adsorbate-free Si(001)-(2x1), band of the bend of SiH bonded to two Cl and Si (the higher in wavenumber of 2 such; one mode per cell) at the reacting site after the step SiH2Cl2(g) → SiHCl2* + H* (at the two atoms of one dimer (bare Si and bare Si)), computational cell 2.4 nm² in area | GGA-PBEsol (remark: not checked against measurements; the product may have lower forms) | surface-normal component of the infrared intensity per cell 0.0 km/mol